DFT results

NbSeTe [P3m1], neutral Nb interstitial, 36-atom cell, from the pure elements
functional: LDA
remark: doubtful: it includes the strain energy of another functional's geometry
formation enthalpy: -1.20 eV

Sn$_3$Ge$_3$Si$_4$ [Cm, #8], neutral Sn on the Ge site (Sn$_{Ge}$) (next to 1 Si and 3 Sn), vs. pure elements, 30 atoms/cell
functional: PBEsol
remark: doubtful
formation enthalpy: 0.41 eV